DFT results

At the HSE06 level, La4Zn4Al3In (Pm) (-2.25% uniaxial strain along [100], other dimensions held) shows a DOS within ~0.4 eV of EF of 0.430 states/eV per atom, a strain-induced change in total energy of 4.207 meV atom⁻¹ and a uniaxial stress (+ tensile, − compressive) of -2.618 GPa.